Within TASK, interstitial O near the interface of amorphous HfO2 on amorphous In2O3 (2.5 Å into the amorphous HfO2 from interface 1, bonded to 2 Hf + 1 O at charge +2, bonded to 3 Hf at charge -2) (remark: one site in one model; a metastable level in HSE06; its depth differs with its charge; the same calculation in HSE06 missed its lab check) is found to have an ε(+2/+1) − E<sub>VBM</sub>, a-In<sub>2</sub>O<sub>3</sub> of 0.00 eV.